Calculated properties

1. Cr2Nb2C3Si (space group P3m1), Mn substituting for Cr (site 2 of 4), 25% Mn: PBEsol+DMFT long-time d-shell moment in the paramagnet (maximum over sites) 2.028 Bohr magnetons, max. instantaneous d moment 2.643 Bohr magnetons
2. Cd2Zn4S3Se3 (space group Pm), antimony substituting for selenium (Sb_Se) (site 2 of 3), sublattice concentration 1/6: DFT-LDA calculated energy of the lowest unoccupied state relative to the highest occupied state 0.000 eV
3. Na2LiPSe4 (space group I-4), (1 0 0) facet, 10.7 Å thick film: HSE06 hybrid DFT surface energy 0.19 J/m²
4. CrAl, (110)-oriented slab, ~11 Å thick, outermost Al replaced by Zn: DFT-LDA (remark: doubtful) workfunction 3.92 eV
5. YZrSe3 (space group P21/m), (0 1 0) facet, 3.8 Å thick film: DFT (PBEsol) electron affinity (EA) 4.28 eV
6. Ca2Rh (space group I4/mcm): optB86b-vdW calculated electronic band gap 0.00 eV
7. In2S2Se (space group C2/c), (0 0 1) facet, 11.9 Å thick film: TM electron affinity (EA) 5.03 eV
8. In4Al3P4As3 (space group Cm), germanium substituting for phosphorus (Ge_P) (site 3 of 4), sublattice concentration 1/12: r2SCAN meta-GGA cell parameter a 7.108 angstrom, lattice parameter b 4.104 angstrom, lattice parameter c 23.75 angstrom, average nearest-neighbor distance at the 4-coordinate dopant site 2.542 angstrom, atomic volume change ΔΩ/Ω0 0.589 %
9. ordered Ga2.5Al0.5N2As (space group Cm), neutral arsenic vacancy (V_As) (next to 2 Al and 2 Ga), 36-atom supercell, referenced to the pure elements: TM (remark: doubtful: it includes the strain energy of another functional's geometry) energy of formation 0.33 eV
10. RbAgH2Br4 (space group I222): DFT (PBEsol) K0 12 GPa
11. ZrAuZn2 (space group F-43m), neutral H interstitial, 32-atom cell: r2SCAN meta-GGA maximum displacement of a host atom from its unrelaxed position 0.346 angstrom
12. In2Ga4As5Sb (space group Pm): r2SCAN+rVV10 calculated energy of the lowest unoccupied state relative to the highest occupied state 0.000 eV
13. InGa2Al3P6 (space group P-4m2), neutral gallium-on-aluminum antisite defect (Ga_Al) (site 1 of 2), 24-atom supercell: HSE06 hybrid DFT calculated largest Eg near the Fermi energy 2.258 eV, calculated energy of the lowest unoccupied state relative to the highest occupied state 2.258 eV
14. titanium(IV) oxide-II, copper substituting for titanium (Cu_Ti), x_Cu = 25%: LDA+U net μ_spin per cell 1.066 Bohr magnetons, maximum spin magnetic moment on a single atom 0.786 Bohr magnetons
15. YZnPS (space group R-3m): rev-vdW-DF2 electron effective mass m* 0.17 m₀
16. hcp Ag (space group P63/mmc), (10-11) surface, 4.4 Å film: DFT (PBEsol) surface energy 1.07 J/m² [measured: Ag (Fm-3m): mean surface energy 1.14 J/m² (crystal-vapor)]